Calculated properties

HSE06 gives InGa₃Al₂As₆ (Cm) an E_f of -0.49 eV atom⁻¹.